Calculated properties

When an O atom (neighbours Ga at 1.85 Å (which has 4 O), Zn at 1.94 Å (4 O), In at 2.17 Å (5 O), In at 2.31 Å (5 O)) in low-density amorphous InGaZnO$_{4}$ (4.75 g/cm³) (non-defective cell, melt-quench realization 4) is calculated with HSE06 ΔSCF on r2SCAN geometries (remark: not checked against measurements; a learned potential made the glass), the ΔBE(O 1s) relative to the O mean in the defect-free film is 0.40 eV.